First-principles data

| crystal | method | ΔE relative to R-3m [meV per atom] |
|---|---|---|
| CuAu-ordered GaInSb$_2$ | SevenNet-l3i5 (machine-learned potential) | -136.6 |